First-principles data

According to G0W0@r²SCAN, Ti2Sc2O7 in C2/m has a G0W0 Fermi surface complexity factor for electrons of 1.8, a G₀W₀ conduction-band effective mass in the light-mass direction of 2.57 m_0, a G0W0 electron effective mass along the heaviest direction of 8.32 m_0, an assured Fermi surface complexity factor for electrons from G0W0 of 1.8 and an assured electron density-of-states effective mass (G0W0) of 4.99 m_0. At the r²SCAN level, Nd2Pt8Si in Amm2 (remark: 4f moments left out) shows a net magnetization of 0.00 Bohr magnetons per atom.